Calculated properties

rhombohedral Ca₃Pt₆SiB₂ (space group R-3m, #166) | r²SCAN | bulk elastic modulus: 149 GPa
triclinic Cs₆U₅O₁₂(AsO₄)₄ (space group P-1, #2) | r²SCAN | bulk elastic modulus: 36 GPa
orthorhombic Ir₅PtAl₆ (space group Cmmm, #65) | r²SCAN | bulk elastic modulus: 241 GPa
trigonal LiPdAlF₆ (space group P-31c, #163) | r²SCAN | bulk elastic modulus: 91 GPa
CoSnF4 (space group P-1) | r2SCAN+U | bulk elastic modulus: 32 GPa
tetragonal CdIn₂GeN₄ (space group I-42m, #121) | r²SCAN | bulk elastic modulus: 150 GPa
monoclinic HfNF (space group P2₁/c, #14) | r²SCAN | bulk elastic modulus: 157 GPa
tetragonal Cr₂FeNi₉ (space group P4/mmm, #123) | r²SCAN | bulk elastic modulus: 196 GPa